We ran MACE-MPA-0 (machine-learned potential) on a neutral O interstitial defect in ordered Cd₀.₇₅Zn₀.₂₅S (space group Amm2, No. 38) (32-atom host supercell, chemical potentials taken from the elemental phases) and found that its formation energy is -0.46 eV.
We ran r2SCAN on a Cd dopant on a Mg site in Mg2 Ni1 Pd1 (space group P4/mmm, No. 123) (1-in-16 replacement) and found that its a-axis lattice constant is 4.204 angstrom, its lattice constant c is 3.353 angstrom, its average distance from the impurity site to the 12 nearest atoms is 2.798 angstrom and its change in cell volume per atom is 0.503 %.
When the neutral As self-interstitial in As3 Rh6 Si1 Sr1 (space group P6̄m2, No. 187) (simulation box of 33 atoms) is calculated with OFR2, the density of states within about 0.4 eV of the Fermi energy is 0.455 states/eV per atom.
We ran r2SCAN+rVV10 on a neutral Na vacancy (site 1 of 2) in Na3BS3 (space group C2/c) (28-atom cell) and found that its total spin magnetic moment of the cell is 1 μ_B and its largest local spin magnetic moment μ_spin is 0.093 μ_B.
When the Nb2 Se4 V1 (010) surface (space group C2/m, No. 12) (6.9 Å thick layer) is calculated with LDA (remark: not the ground state), the magnetization M is 0.41 μ_B/atom.
When an O dopant on a N site (next to 4 Ge) in Ge5 Hf1 N8 (space group R3̄m, No. 166) (1-in-16 replacement) is calculated with LDA (remark: doubtful: it includes the strain energy of another functional's geometry), the substitutional energy is -1.47 eV.
We ran LDA on Y2Ru4BCP2 (space group C2/m) and found that its calculated E_gap is 0.00 eV.
When As3 Ca4 La2 O2 (space group I4/mmm, No. 139) is calculated with r2SCAN, the density of states within about 0.4 eV of the Fermi energy is 0.250 states/eV per atom.
When K substituting for Ba in Ba2NdCu2NbO8 (space group P4/mmm) (1 in 4) is calculated with PBEsol, the a-axis lattice constant is 3.921 angstrom, the lattice constant c is 11.66 angstrom, the average distance from the impurity site to the 12 nearest atoms is 2.922 angstrom and the change in cell volume per atom is -1.666 %.
We ran mBEEF on the (0001) surface of Pt2Te (space group P63/mmc) (8.7 Å film) and found that its density of states within about 0.2 eV of the Fermi energy is 0.465 states/eV per atom.
We ran LDA on rock-salt LaTe (space group Fm3̄m, No. 225) and found that its density of states within about 0.4 eV of the Fermi energy is 0.736 states/eV per atom.
When I substituting for Te (4-fold site) in Sc3Te4 (space group Pbam) (1 in 16) is calculated with r2SCAN, the density of states within about 0.4 eV of the Fermi energy is 0.447 states/eV per atom.
We ran PBEsol on TiCoPtAl (space group I-4m2) and found that its density of states within about 0.4 eV of the Fermi energy is 0.628 states/eV per atom.
We ran r2SCAN+D3(BJ)-ATM on a neutral Mg-on-Y antisite defect in Cu2 Mg1 Y2 (space group P4/mbm, No. 127) (30-atom host supercell, chemical potentials taken from the elemental phases) and found that its formation energy is 0.67 eV.
When the rutile-type SiO₂ (100) surface (8.4 Å thick layer) is calculated with revTPSS (remark: doubtful: it includes the strain energy of another functional's geometry), the E_surf is 1.28 J/m^2. Measurements on SiO2 (phase not stated) find a mean surface energy of 0.307 J/m² (silica).
When the Ba1 Ga4 (100) surface (space group I4/mmm, No. 139) (13.6 Å thick layer) is calculated with r2SCAN+SOC, the E_surf is 0.76 J/m^2.
We ran HSE06 on As1 Ba2 (space group Fm3̄m, No. 225) and found that its density of states within about 0.4 eV of the Fermi energy is 0.544 states/eV per atom.
When a K dopant on a Sr site in B2 N1 Rh2 Sr1 (space group I4/mmm, No. 139) (1-in-5 replacement) is calculated with AM05 (remark: doubtful: it includes the strain energy of another functional's geometry), the substitutional energy is 2.75 eV.
We ran PBEsol on BiAl3O6 (space group C2) (remark: doubtful) and found that its directional harmonic mean hole mass ⟨1/m_h*⟩⁻¹ is 2.590 m_e.
When Heusler MnCo₂Sn is calculated with r2SCAN-L, the density of states within about 0.4 eV of the Fermi energy is 0.404 states/eV per atom, the degree of spin polarisation around E_F is 52.15 % and the largest local spin magnetic moment μ_spin is 3.256 μ_B. When MnCo2Sn (Fm-3m) is measured, the ordered moment is 3.6 μB (L2_1, for Mn).
When the C1 N3 Nb2 Zr2 (112̄0) surface (space group R3m, No. 160) (6.4 Å thick layer) is calculated with r2SCAN, the average nearest-neighbor distance is 2.095 angstrom, the extent of the slab's atomic coordinates along the surface normal is 4.818 angstrom and the separation of the closest pair of atoms is 1.997 angstrom.
We ran HSE06 on the Br6 Li2 Mn1 Tl1 (100) surface (space group P1̄, No. 2) (5.2 Å thick layer) and found that its largest local spin magnetic moment μ_spin is 4.054 μ_B.
When a Pt dopant on a Pd site in Mn1 Nb2 Pd1 (space group P4/mmm, No. 123) (1-in-8 replacement) is calculated with r2SCAN, the substitutional energy is -0.70 eV.
When ordered Sr₀.₅Ca₁.₅AuZn₃ (space group Pm, No. 6) is calculated with LDA, the density of states within about 0.4 eV of the Fermi energy is 0.567 states/eV per atom.
When a neutral Li interstitial in TiPtSi (space group Pnma) (24-atom cell, from the pure elements) is calculated with SevenNet-l3i5 (machine-learned potential), the formation energy is 3.00 eV.
We ran HSE06 on a Hf dopant on a Ti site (8-fold site) in Ni1 Sb3 Ti5 (space group P6₃/mcm, No. 193) (1-in-20 replacement) and found that its substitutional energy is 0.37 eV.
When a neutral Ti vacancy (site 2 of 2) in HfZrTi2Si8 (space group Pm) (24-atom cell) is calculated with PBEsol, the density of states within about 0.4 eV of the Fermi energy is 0.290 states/eV per atom.
We ran PBEsol on Au1 Br6 K2 Mn1 (space group P1̄, No. 2) and found that its largest local spin magnetic moment μ_spin is 3.708 μ_B.
When RhPt2CuNi4 (space group I4/mmm) is calculated with LDA+SOC, the density of states within about 0.4 eV of the Fermi energy is 1.673 states/eV per atom, the largest local spin magnetic moment μ_spin is 0.061 μ_B and the maximum absolute local orbital moment is 0.007 μ_B.
We ran HSE06 on As1 B5 Bi1 P2 Sb1 (space group P1, No. 1) and found that its average bond length from Bi to its 4 closest atoms is 2.317 angstrom.
We ran PET-OMAD-S (machine-learned potential) on a Ge dopant on a Ga site (site 2 of 3) in Ga4 Pd1 Pt3 Y2 (space group C222, No. 21) (1-in-12 replacement) and found that its substitutional energy is 0.12 eV.
We ran r2SCAN+rVV10 on a neutral Nb vacancy in Mo1 Nb1 S2 Se2 (space group P1̄, No. 2) (simulation box of 24 atoms) (remark: doubtful: the average over energy may be far from the value at the Fermi level itself, and can even change the other way) and found that its density of states within about 0.4 eV of the Fermi energy is 0.400 states/eV per atom.